Simulation summary

When the (100) surface of CrPd2Au6 [C2/m] (11.5 Å film) is calculated with DFT (PBEsol) (remark: not the ground state), the average DOS within approximately ±0.2 eV of the Fermi level is 0.559 states/eV per atom, the spin polarization near E_F is 35.78 % and the maximum site-projected spin moment is 3.417 μ_B.